DFT results

Task: estimate the TASK result for orthorhombic phosphorus pentaselenide (P2Se5) in Fdd2.
Answer: hole mass (harmonic mean over directions) 1.078 m_e

Q: What does PET-OMat-S (machine-learned potential) give for orthorhombic Ga1 Ni2 Y2 in Immm (+1.5% biaxial (001) strain at constant perpendicular cell length)?
A: The energy relative to the unstrained cell is 5.203 meV/atom and the mean in-plane stress, positive in tension is 2.862 GPa.

Q: What does DFT (LDA) give for orthorhombic Rb1 Te1 in Pbam?
A: The volume is 35.3 Å³/atom.

Task: estimate the DFT-r2SCAN result for SrInSn in P63mc (remark: without LO-TO splitting).
Answer: top optical phonon 140 cm-1

Task: estimate the DFT-HSE06 result for GaAl4As5 in I-4.
Answer: computed band gap 2.09 eV

Q: What does rVV10 give for rhombohedral Al1 In1 Mg3 S6 in R3m?
A: The volume is 22.5 Å³/atom.

Q: What does DFT-r2SCAN give for hexagonal Al3 Cu1 Ni1 Y3 Zn1 in P-6?
A: The energy of formation is -0.56 eV/atom.

Task: estimate the DFT-r2SCAN result for tetragonal Cu1 Ti1 Zr2 in P4/mmm.
Answer: energy of formation -0.07 eV/atom